Hf3VC4 (Pm-3m, No. 221) / rev-vdW-DF2 / density of states within about 0.2 eV of the Fermi level: 0.339 states/eV per atom
CuGaSeTe (P4/mmm, No. 123) / optB86b-vdW / density of states within about 0.2 eV of the Fermi level: 0.452 states/eV per atom / mean Fermi velocity: 7.026 10⁵ m/s
NbW2S6, two-dimensional (2D) nanosheet / PBE / density of states within about 0.2 eV of the Fermi level: 0.351 states/eV per atom
Nb4MoN5 (R-3m) / PBEsol (remark: doubtful) / density of states within about 0.2 eV of the Fermi level: 0.492 states/eV per atom
CaMn2PAs (I4mm, No. 107) / TPSS / density of states within about 0.2 eV of the Fermi level: 0.490 states/eV per atom / spin polarisation near the Fermi level: -22.81 % / largest spin moment on one atom: 1.678 μB
delafossite PdCoO2 (R-3m, No. 166) / LDA (remark: doubtful) / density of states within about 0.2 eV of the Fermi level: 0.168 states/eV per atom
NbSi2 (Fm-3m, No. 225) / PBEsol (remark: doubtful) / density of states within about 0.2 eV of the Fermi level: 0.862 states/eV per atom
rock-salt TaC (Fm-3m, No. 225), +2% uniaxial strain along [111], other dimensions held / LDA / density of states within about 0.2 eV of the Fermi level: 0.333 states/eV per atom / mean Fermi velocity: 9.119 10⁵ m/s
SmY2O4Cl (P4/mmm, No. 123), at 3 GPa / PBE / density of states within about 0.2 eV of the Fermi level: 0.591 states/eV per atom / spin polarisation near the Fermi level: 99.90 % / largest spin moment on one atom: 4.963 μB
FePt (Imm2, No. 44), +3.6% shear strain between [100] and [010] / PBEsol / density of states within about 0.2 eV of the Fermi level: 0.818 states/eV per atom / spin polarisation near the Fermi level: -36.08 % / largest spin moment on one atom: 2.973 μB / energy relative to the unstrained cell: 8.186 meV/atom / shear stress: 5.340 GPa; vs lab value: unstrained FePt (chemically ordered): ordered moment = 2.8 μB (for Fe, neutron diffraction)
SnSi4C3Ge2 (P3m1, No. 156) / LDA / density of states within about 0.2 eV of the Fermi level: 0.188 states/eV per atom
Ti3VC2N2 (R-3m, No. 166) / r2SCAN / density of states within about 0.2 eV of the Fermi level: 0.402 states/eV per atom
VNb2N3 (Immm, No. 71) / PBE / density of states within about 0.2 eV of the Fermi level: 0.590 states/eV per atom / spin polarisation near the Fermi level: 27.01 % / largest spin moment on one atom: 1.224 μB
AgCu2Sn (R-3m, No. 166) / LAK / density of states within about 0.2 eV of the Fermi level: 0.214 states/eV per atom
Pt3Ge3BC (Amm2) / TPSS (remark: doubtful) / density of states within about 0.2 eV of the Fermi level: 0.361 states/eV per atom
TiMo6Al (Pm-3, No. 200) / LDA (VWN) / density of states within about 0.2 eV of the Fermi level: 0.715 states/eV per atom